First-principles data

Pd$_{3}$PtGe$_{2}$Si$_{2}$ in Pm, #6 was studied in vdW-DF-cx (remark: doubtful: it includes the strain energy of another functional's geometry), where its energy of mixing ΔE$_{mix}$ (reference states: Pt$_{2}$GeSi and Pd$_{2}$GeSi, both in space group Pmn21) equals -2.373 meV atom⁻¹.